First-principles data

Calculations on a surface O atom (bonded to 2 Hf, and to Ti of the adsorbate; 0.1 Å above the adsorbate-free surface's top heavy atom) beside the adsorbed product of the step Ti(OiPr)4 → Ti(OiPr)3* + OiPr* on pristine (1̄11) facet of m-HfO₂ (coverage 0.76 per nm²) with r2SCAN+rVV10 (remark: the product may have lower forms) yield an O-Hf bond length (min) of 2.10 angstrom, a longest O-Hf bond distance of 2.29 angstrom and an O–Ti(ads) bond length of 1.84 angstrom.